Computed values

With Boltzmann equation in r2SCAN+U, with O's mass set to 4, we obtain for spinel nickel germanate (temperature: 300, grain: 50, mass of: O, mass: 4.0) a mean width of the phonons, as a share of their frequency, at 300 K by the Boltzmann equation in r2SCAN+U, with one element's mass changed of 0.45 %, a share of the lattice thermal conductivity that is tunnelling between modes at 300 K by the Boltzmann equation in r2SCAN+U, with one element's mass changed of 0.71 %, a share of the heat-carrying phonons' scattering that is by four-phonon collisions at 300 K by the Boltzmann equation in r2SCAN+U, with one element's mass changed of 3.5 % and a free path beyond which half of the heat is carried at 300 K by the Boltzmann equation in r2SCAN+U, with one element's mass changed of 222.8 nm.

Calculations on Tb2NiMnO6 (space group P21/c) (temperature: 300, grain: 50, mass of: Tb, mass: 45.0) with Boltzmann equation in r2SCAN+U, with Tb's mass set to 45 yield a mean width of the phonons, as a share of their frequency, at 300 K by the Boltzmann equation in r2SCAN+U, with one element's mass changed of 1.30 %, a share of the lattice thermal conductivity that is tunnelling between modes at 300 K by the Boltzmann equation in r2SCAN+U, with one element's mass changed of 6.00 %, a share of the heat-carrying phonons' scattering that is by four-phonon collisions at 300 K by the Boltzmann equation in r2SCAN+U, with one element's mass changed of 5.0 % and a free path beyond which half of the heat is carried at 300 K by the Boltzmann equation in r2SCAN+U, with one element's mass changed of 32.3 nm.

Calculations on magnesium nickel fluoride (MgNi2F6) (space group P-31m, No. 162) (temperature: 300, mass of: Mg, mass: 87.6) with Boltzmann equation in r2SCAN+U, with Mg's mass set to 87.6 yield a mean width of the phonons, as a share of their frequency, at 300 K by the Boltzmann equation in r2SCAN+U, with one element's mass changed of 1.49 %, a share of the lattice thermal conductivity that is tunnelling between modes at 300 K by the Boltzmann equation in r2SCAN+U, with one element's mass changed of 3.04 %, a share of the heat-carrying phonons' scattering that is by four-phonon collisions at 300 K by the Boltzmann equation in r2SCAN+U, with one element's mass changed of 4.6 % and a free path beyond which half of the heat is carried at 300 K by the Boltzmann equation in r2SCAN+U, with one element's mass changed of 32.9 nm.

Calculations on barium chromium tantalum oxide (Ba2CrTaO6) (space group P6_3/mmc, No. 194) (temperature: 300, mass of: Ta, mass: 92.9) with Boltzmann equation in r2SCAN+U, with Ta's mass set to 92.9 yield a mean width of the phonons, as a share of their frequency, at 300 K by the Boltzmann equation in r2SCAN+U, with one element's mass changed of 1.41 %, a share of the lattice thermal conductivity that is tunnelling between modes at 300 K by the Boltzmann equation in r2SCAN+U, with one element's mass changed of 8.66 %, a share of the heat-carrying phonons' scattering that is by four-phonon collisions at 300 K by the Boltzmann equation in r2SCAN+U, with one element's mass changed of 4.5 % and a free path beyond which half of the heat is carried at 300 K by the Boltzmann equation in r2SCAN+U, with one element's mass changed of 88.0 nm.

Calculations on CuCrO2 (space group R-3m) (temperature: 300, mass of: Cr, mass: 69.7) with Boltzmann equation in r2SCAN+U, with Cr's mass set to 69.7 yield a mean width of the phonons, as a share of their frequency, at 300 K by the Boltzmann equation in r2SCAN+U, with one element's mass changed of 0.99 %, a share of the lattice thermal conductivity that is tunnelling between modes at 300 K by the Boltzmann equation in r2SCAN+U, with one element's mass changed of 0.22 %, a share of the heat-carrying phonons' scattering that is by four-phonon collisions at 300 K by the Boltzmann equation in r2SCAN+U, with one element's mass changed of 20.3 % and a free path beyond which half of the heat is carried at 300 K by the Boltzmann equation in r2SCAN+U, with one element's mass changed of 127.8 nm.

With Boltzmann equation in r2SCAN+U, with V's mass set to 146, we obtain for gallium vanadium oxide (Ga2VO4) (space group Imma, No. 74) (temperature: 300, mass of: V, mass: 146.0) a mean width of the phonons, as a share of their frequency, at 300 K by the Boltzmann equation in r2SCAN+U, with one element's mass changed of 1.13 %, a share of the lattice thermal conductivity that is tunnelling between modes at 300 K by the Boltzmann equation in r2SCAN+U, with one element's mass changed of 1.12 %, a share of the heat-carrying phonons' scattering that is by four-phonon collisions at 300 K by the Boltzmann equation in r2SCAN+U, with one element's mass changed of 2.7 % and a free path beyond which half of the heat is carried at 300 K by the Boltzmann equation in r2SCAN+U, with one element's mass changed of 173.6 nm.

With Boltzmann equation in r2SCAN+U, with Ra's mass set to 87.6, we obtain for radium copper oxide (RaCu2O3) (space group Cmmm, No. 65) (temperature: 300, mass of: Ra, mass: 87.6) a mean width of the phonons, as a share of their frequency, at 300 K by the Boltzmann equation in r2SCAN+U, with one element's mass changed of 2.45 %, a share of the lattice thermal conductivity that is tunnelling between modes at 300 K by the Boltzmann equation in r2SCAN+U, with one element's mass changed of 3.71 %, a share of the heat-carrying phonons' scattering that is by four-phonon collisions at 300 K by the Boltzmann equation in r2SCAN+U, with one element's mass changed of 8.2 % and a free path beyond which half of the heat is carried at 300 K by the Boltzmann equation in r2SCAN+U, with one element's mass changed of 17.7 nm.

With Boltzmann equation in r2SCAN+U, with Nd's mass set to 45, we obtain for neodymium cobalt platinum oxide (Nd2CoPtO6) (space group P2_1/c, No. 14) (temperature: 300, grain: 50, mass of: Nd, mass: 45.0) a mean width of the phonons, as a share of their frequency, at 300 K by the Boltzmann equation in r2SCAN+U, with one element's mass changed of 1.75 %, a share of the lattice thermal conductivity that is tunnelling between modes at 300 K by the Boltzmann equation in r2SCAN+U, with one element's mass changed of 8.21 %, a share of the heat-carrying phonons' scattering that is by four-phonon collisions at 300 K by the Boltzmann equation in r2SCAN+U, with one element's mass changed of 4.8 % and a free path beyond which half of the heat is carried at 300 K by the Boltzmann equation in r2SCAN+U, with one element's mass changed of 22.8 nm.

With Boltzmann equation in r2SCAN+U, with V's mass set to 300, we obtain for VB2O4 (space group C2/c) (temperature: 300, mass of: V, mass: 300.0) a mean width of the phonons, as a share of their frequency, at 300 K by the Boltzmann equation in r2SCAN+U, with one element's mass changed of 0.49 %, a share of the lattice thermal conductivity that is tunnelling between modes at 300 K by the Boltzmann equation in r2SCAN+U, with one element's mass changed of 0.67 %, a share of the heat-carrying phonons' scattering that is by four-phonon collisions at 300 K by the Boltzmann equation in r2SCAN+U, with one element's mass changed of 4.4 % and a free path beyond which half of the heat is carried at 300 K by the Boltzmann equation in r2SCAN+U, with one element's mass changed of 330.5 nm.

With Boltzmann equation in r2SCAN+U, with Li's mass set to 1, we obtain for LiNiSnO4 (space group Imma) (temperature: 300, grain: 20, mass of: Li, mass: 1.0) a mean width of the phonons, as a share of their frequency, at 300 K by the Boltzmann equation in r2SCAN+U, with one element's mass changed of 1.45 %, a share of the lattice thermal conductivity that is tunnelling between modes at 300 K by the Boltzmann equation in r2SCAN+U, with one element's mass changed of 2.00 %, a share of the heat-carrying phonons' scattering that is by four-phonon collisions at 300 K by the Boltzmann equation in r2SCAN+U, with one element's mass changed of 3.7 % and a free path beyond which half of the heat is carried at 300 K by the Boltzmann equation in r2SCAN+U, with one element's mass changed of 56.8 nm.

Calculations on magnesium nickel oxide (MgNi4O8) (space group R-3m, No. 166) (temperature: 300, mass of: Mg, mass: 58.7) with Boltzmann equation in r2SCAN+U, with Mg's mass set to 58.7 yield a mean width of the phonons, as a share of their frequency, at 300 K by the Boltzmann equation in r2SCAN+U, with one element's mass changed of 0.76 %, a share of the lattice thermal conductivity that is tunnelling between modes at 300 K by the Boltzmann equation in r2SCAN+U, with one element's mass changed of 1.49 %, a share of the heat-carrying phonons' scattering that is by four-phonon collisions at 300 K by the Boltzmann equation in r2SCAN+U, with one element's mass changed of 3.6 % and a free path beyond which half of the heat is carried at 300 K by the Boltzmann equation in r2SCAN+U, with one element's mass changed of 68.5 nm.

Calculations on Gd2MoO6 (space group C2/c) (temperature: 300, grain: 20, mass of: Gd, mass: 88.9) with Boltzmann equation in r2SCAN+U, with Gd's mass set to 88.9 yield a mean width of the phonons, as a share of their frequency, at 300 K by the Boltzmann equation in r2SCAN+U, with one element's mass changed of 2.40 %, a share of the lattice thermal conductivity that is tunnelling between modes at 300 K by the Boltzmann equation in r2SCAN+U, with one element's mass changed of 21.00 %, a share of the heat-carrying phonons' scattering that is by four-phonon collisions at 300 K by the Boltzmann equation in r2SCAN+U, with one element's mass changed of 4.7 % and a free path beyond which half of the heat is carried at 300 K by the Boltzmann equation in r2SCAN+U, with one element's mass changed of 20.5 nm.

With Boltzmann equation in r2SCAN+U, with Ca's mass set to 300, we obtain for calcium vanadium oxide (Ca2V3O8) (space group C2/m, No. 12) (temperature: 300, mass of: Ca, mass: 300.0) a mean width of the phonons, as a share of their frequency, at 300 K by the Boltzmann equation in r2SCAN+U, with one element's mass changed of 3.48 %, a share of the lattice thermal conductivity that is tunnelling between modes at 300 K by the Boltzmann equation in r2SCAN+U, with one element's mass changed of 9.34 %, a share of the heat-carrying phonons' scattering that is by four-phonon collisions at 300 K by the Boltzmann equation in r2SCAN+U, with one element's mass changed of 5.2 % and a free path beyond which half of the heat is carried at 300 K by the Boltzmann equation in r2SCAN+U, with one element's mass changed of 52.0 nm.

With Boltzmann equation in r2SCAN+U, with Sm's mass set to 45, we obtain for perovskite samarium chromite (temperature: 300, mass of: Sm, mass: 45.0) a mean width of the phonons, as a share of their frequency, at 300 K by the Boltzmann equation in r2SCAN+U, with one element's mass changed of 1.13 %, a share of the lattice thermal conductivity that is tunnelling between modes at 300 K by the Boltzmann equation in r2SCAN+U, with one element's mass changed of 4.14 %, a share of the heat-carrying phonons' scattering that is by four-phonon collisions at 300 K by the Boltzmann equation in r2SCAN+U, with one element's mass changed of 5.7 % and a free path beyond which half of the heat is carried at 300 K by the Boltzmann equation in r2SCAN+U, with one element's mass changed of 45.2 nm.